Within r2SCAN+rVV10, a surface Hf atom (bonded to 5 O, and to O of the adsorbate; 1.0 Å below the adsorbate-free surface's top heavy atom) beside intact adsorbed acetone on HfO2(-111) (monoclinic, clean surface) (surface coverage 0.76 nm⁻²) (remark: a bond of the surface opens) is found to have a shortest bond length Hf-O of 2.05 Å, a longest bond length Hf-O of 2.24 Å and a bond length Hf-O (to the adsorbate) of 1.97 Å.